Calculated properties

Q: What does r²SCAN ΔSCF on r²SCAN+rVV10 geometries give for a Hf atom (in HfI3; bonded to 3 I, and to 3 O of the surface) of reacted HfI4 (split into HfI3 (on Al and O) and I (on Al)) on bare (0001) surface of α-Al2O3 (coverage 0.73 × 10¹⁴ cm⁻²) (remark: not checked against measurements; other products may be lower; less sure for a transition metal in a compound)?
A: The initial-state part of the Hf 4f7/2 shift (relative to Hf bonded to 4 I in gaseous HfI4) is 0.06 eV.

Q: What does r²SCAN ΔSCF on r²SCAN+rVV10 geometries give for a Hf atom (in C6H18HfN3; bonded to 3 N, and to 2 O of the surface) of the adsorbed product of the step Hf(NMe2)4 → Hf(NMe2)3* + NMe2* on bare hexagonal La2O3(0001) (coverage 0.83 per nm²) (remark: not checked against measurements; the product may have lower forms; less sure for a transition metal in a compound)?
A: The initial-state part of the Hf 4f7/2 shift (relative to Hf bonded to 4 N in gaseous Hf(NMe2)4) is -0.11 eV.